Simulation summary

r2SCAN run on tetragonal RhRu2Y5 [I4/mcm] finished: ρ × λ (worst axis) = 37.8 ×10⁻¹⁶ Ω m²
r2SCAN run on tetragonal In2Pt9Nb [P4/mmm] finished: ρ × λ (worst axis) = 28.2 ×10⁻¹⁶ Ω m²